DFT results

monoclinic hafnium dioxide (space group #14), Sn_{Hf}-Cuᵢ associate, net charge -1 e; r2SCAN (remark: such values missed their lab check, which had only other elements); Hf 4f XPS binding energy shift from the pristine host (initial-state approximation, one atom 3.0 Å away from the defect center) -0.22 eV; Hf 4f XPS binding energy shift from the pristine host (initial-state approximation, one atom 3.2 Å away from the defect center) -0.29 eV; Hf 4f XPS binding energy shift from the pristine host (initial-state approximation, one atom 3.4 Å away from the defect center) -0.26 eV; Hf 4f XPS binding energy shift from the pristine host (initial-state approximation, one atom 3.7 Å away from the defect center) 0.02 eV; Hf 4f XPS binding energy shift from the pristine host (initial-state approximation, one atom 3.8 Å away from the defect center) -0.37 eV